Simulation summary

Al2SSe, point defect I_{Se} in a sheet, site fraction 1/9 by DFT (LDA) (remark: doubtful: the moment doesn't fit the electron count, so bands are partly filled on this k-mesh) -> net spin magnetic moment per cell 0.573 μ_B, maximum local spin moment 0.011 μ_B
beta-silicon nitride(0001) (#176), 7.3 Å slab by PBE+D3 -> ionization potential 5.8 eV
C2SiW(11-20) (#160), 9.3 Å slab by PBE+rVV10L (remark: doubtful: it includes the strain energy of another functional's geometry) -> E_surf 2.3 J m⁻²
MoSe4Ta, two-dimensional structure by DFT (PBE) -> unit cell dimension a 3.406 Å, b lattice parameter 5.905 Å, geometric thickness (center to center of the outermost atoms) 3.352 Å
Br8Cs4FeLi (#123), point defect V_{Cs}^0, 28-atom host supercell, chemical potentials taken from the elemental phases by WC (remark: doubtful: it includes the strain energy of another functional's geometry) -> formation enthalpy 4.8 eV
Al8As3PBi4 (R3m) by PET-MAD-S 1.6 (machine-learned potential) -> shear modulus (VRH average) 29.63 GPa, E_Hill 75.20 GPa, elastic stiffness coefficient c11 93.82 GPa, elastic stiffness coefficient c12 32.97 GPa, elastic stiffness coefficient c13 30.11 GPa, elastic stiffness coefficient c33 115.8 GPa
Re8Ti3Zr (#156) by AM05 (remark: doubtful: it includes the strain energy of another functional's geometry) -> ΔEf -0.2 eV/atom
AlBSb2 (#160) by DFT (PBEsol) -> volume per atom 23 Å3/atom